Calculated properties

hybrid DFT (HSE06) run on alpha-quartz SiO2, Hf_Si-Sn_Si associate, charge -1, spin 1/2, about C1 symmetry, nucleus: O with 1 Si at 1.59 Å and 1 Sn at 2.06 Å, 2.06 Å from the atom with the most spin (remark: a lower, rearranged state exists) finished: isotropic ¹⁷O hyperfine coupling a = -96.5 MHz, axial ¹⁷O hyperfine coupling b (A∥ = a + 2b) = -28.9 MHz, quadrupole coupling eQVzz/h of ¹⁷O = 4.07 MHz, field-gradient asymmetry η = 0.51, net spin on the atom (in its Voronoi cell) = 0.173 electrons, net s spin on the atom (in its PAW sphere) = 0.012 electrons